AgAuRb₂S₂ [C2/m, no. 12] by DFT-r2SCAN => ⟨d_NN⟩ (S site, 2-fold coordination) 2.363 Å